DFT results

We ran DFT-LDA on monoclinic GeSi<sub>2</sub>N<sub>4</sub> (space group Pm, #6) ((100)-plane biaxial strain: -3.6%, cell clamped out of plane) (remark: doubtful) and found that its hole mass (harmonic mean over directions) is 3.972 m_e and its energy relative to the unstrained cell is 51.54 meV/atom.
When rhombohedral ScGa<sub>3</sub>O<sub>6</sub> (space group R3, #146) (lattice parameters set to Ga<sub>3</sub>AlO<sub>6</sub> values) is calculated with r²SCAN, the hole mass (harmonic mean over directions) is 2.025 m_e, the shear modulus (Hill average) is 108.3 GPa, the Young's modulus (Hill average) is 290.5 GPa, the elastic constant C11 is 482.1 GPa and the elastic constant C12 is 269.6 GPa.